{"formula": "outdiffusion of nitrogen at the NbSi2(10-12) surface with Si termination", "case": "N coverage 9.8 nm⁻² (10 per cell), least strongly bound atom, lowest-energy site at depth 2.15–4.3 Å → lowest-energy subsurface site at depth ≤ 2.15 Å, others stay on the surface", "xc": "BEEF-vdW on rescaled rev-vdW-DF2 geometries", "remark": "not checked against measurements; the layer reconstructs the surface, and other reconstructions may be lower; a lower minimum on the inner side makes the barrier from there higher; not the effective barrier, as the route passes a lower minimum that would trap the atom", "energy of the saddle point relative to the starting site, without zero-point energy [eV]": 0.60}
{"formula": "outdiffusion of oxygen at the TaSi2(10-12) surface with Si termination", "case": "O coverage 9.8 nm⁻² (10 per cell), least strongly bound atom, lowest-energy site at depth 2.15–4.3 Å → lowest-energy subsurface site at depth ≤ 2.15 Å, others stay on the surface", "xc": "BEEF-vdW on rescaled rev-vdW-DF2 geometries", "remark": "not checked against measurements; the saddle leads to a state with a displaced host atom; not the effective barrier, as the route passes a lower minimum that would trap the atom", "energy of the saddle point relative to the starting site, without zero-point energy [eV]": 0.71}
{"formula": "outward diffusion of O at the TiN(100) surface", "case": "O coverage 5.6 nm⁻² (4 per cell), least strongly bound atom, lowest-energy site at depth 2.15–4.3 Å → lowest-energy subsurface site at depth ≤ 2.15 Å, others stay on the surface", "xc": "BEEF-vdW on rescaled rev-vdW-DF2 geometries", "remark": "not checked against measurements; metastable, as a structure with a displaced host atom lies over 1 eV lower; the saddle leads to a state with a displaced host atom; not the effective barrier, as the route passes a lower minimum that would trap the atom", "energy of the saddle point relative to the starting site, without zero-point energy [eV]": 1.20}
{"formula": "migration of atomic carbon into the Ru(10-15) stepped surface", "case": "C areal density 1.0 nm⁻², from the energetically preferred site in the top 2.15 Å to that 2.15–4.3 Å below the surface", "xc": "BEEF-vdW on rescaled rev-vdW-DF2 geometries", "remark": "not checked against measurements; not the effective barrier, as the route passes a lower minimum that would trap the atom", "energy of the saddle point relative to the starting site, without zero-point energy [eV]": 2.27}
{"formula": "outdiffusion of oxygen at the CoSi2(111) surface with Si termination", "case": "O coverage 10.1 nm⁻² (5 per cell), least strongly bound atom, lowest-energy site at depth 2.58–5.16 Å → lowest-energy subsurface site at depth ≤ 2.58 Å, others stay on the surface", "xc": "BEEF-vdW on rescaled rev-vdW-DF2 geometries", "remark": "not checked against measurements; the thin clean slab is slightly more stable with its upper planes slid; the layer reconstructs the surface, and other reconstructions may be lower; metastable, as a structure with a displaced host atom lies lower; the saddle leads to a state with a displaced host atom; not the effective barrier, as the route passes a lower minimum that would trap the atom", "energy of the saddle point relative to the starting site, without zero-point energy [eV]": 0.44}
{"formula": "O migration toward the surface in the N-terminated ε-phase TaN(10-11) slab", "case": "O coverage 4.8 atoms/nm² (4 per cell), most weakly bound atom moving from its most stable subsurface site (depth ≤ 2.15 Å) to its most stable surface site, the rest staying adsorbed", "xc": "BEEF-vdW on rescaled rev-vdW-DF2 geometries", "remark": "not checked against measurements; metastable, as a structure with another adatom moved lies lower; the saddle leads to a state with a displaced host atom; the saddle leads to a state with another adatom moved; not the effective barrier, as the route passes a lower minimum that would trap the atom", "energy of the saddle point relative to the starting site, without zero-point energy [eV]": 1.37}
{"formula": "near-surface diffusion of O deeper into Co/Si-terminated CoSi(100)", "case": "O coverage 5.1 nm⁻² (4 per cell), least strongly bound atom, lowest-energy subsurface site at depth ≤ 2.15 Å → lowest-energy site at depth 2.15–4.3 Å, others stay on the surface", "xc": "BEEF-vdW on rescaled rev-vdW-DF2 geometries", "remark": "not checked against measurements; magnetic, but relaxed without spin; not the effective barrier, as the route passes a lower minimum that would trap the atom", "energy of the saddle point relative to the starting site, without zero-point energy [eV]": 2.16}
{"formula": "migration of atomic oxygen into the Rh(211) stepped surface", "case": "O coverage 9.9 nm⁻² (7 per cell), least strongly bound atom, lowest-energy subsurface site at depth ≤ 2.15 Å → lowest-energy site at depth 2.15–4.3 Å, others stay on the surface", "xc": "RPBE on rescaled rev-vdW-DF2 geometries", "remark": "not checked against measurements; metastable, as a structure with another adatom moved lies lower; a whole plane shifted sideways, so it may depend on the slab's size; a lower route may have been missed; not the effective barrier, as the route passes a lower minimum that would trap the atom", "energy of the saddle point relative to the starting site, without zero-point energy [eV]": 2.16}